First-principles data

Formula; Space group; System; Theory; Result; measured
BaMg30B42; P31m; -; r²SCAN; "surface energy of the lowest termination of the easiest face 1.58 J/m²; work function of the lowest termination of the easiest face 3.18 eV"; -
(001) V3Ni9Cu4 surface; P21/m, No. 11; non-spin-polarized; r²SCAN; work function 4.79 eV; -
Li4Ni5O12; C2/c, No. 15; -; r2SCAN+U; "shear modulus 68 GPa; Young's modulus 175 GPa"; -
TaBe; Fd-3m, No. 227; -; r²SCAN; formation energy -0.12 eV per atom; -
Li12Cu10Te11; P1, No. 1; -; r2SCAN+rVV10; volume 18.8 Å³ per atom; -
Zn2TaN3; Cmc21, No. 36; -; an optimally tuned hybrid (PBE-based); "tuned share of exact exchange at short range 19.0 %; spread of the Wannier function that it's tuned on 1.80 Å²"; -
Zn23Be2S24; Cm; -; r²SCAN; formation energy -0.94 eV per atom; -
Cd2Ir2O7 pyrochlore; -; -; r²SCAN; volume 11.8 Å³ per atom; -
Y3O4; R-3m, No. 166; non-spin-polarized; r2SCAN+rVV10; formation energy -3.57 eV per atom; -
(151) Co4Ni4PtAl surface; Cmmm, No. 65; -; r²SCAN; surface energy 2.07 J/m²; -
BeAl2SiO6; Pmna; -; r²SCAN; "density 3.65 g/cm³; energy above competing phases 52 meV/atom; cohesive energy 6.39 eV/atom"; -
Bi2O3; I213, No. 199; -; r²SCAN; "density 8.55 g/cm³; energy above competing phases 94 meV/atom; cohesive energy 3.81 eV/atom"; "Bi2O3 (P21/c): cohesive energy 1735.6 kJ/mol (298.15 K, enthalpy of atomisation at 298 K); Bi2O3 (α (bismite), P21/c): density 9.371 g/cm³ (X-ray)"